r2SCAN+rVV10 gives palladium (111) deposited on Ge4As2Te7 (0001) a shortest interfacial contact distance of 2.50 Å and an interfacial dipole shift of 0.75 eV. r2SCAN+rVV10 gives Pm-3m Sc3InN(110) on F-43m GaP(110) a shortest interfacial contact distance of 2.50 Å and an interfacial dipole shift of -1.78 eV. r2SCAN+rVV10 predicts that tantalum nitride (10-10) [P-6m2] deposited on orthorhombic cesium lead bromide (010) has a shortest interfacial contact distance of 3.23 Å and an interfacial dipole shift of -0.20 eV. r2SCAN+rVV10 predicts that copper diselenide (001) deposited on indium vanadate (011) has a shortest interfacial contact distance of 1.97 Å and an interfacial dipole shift of -0.59 eV.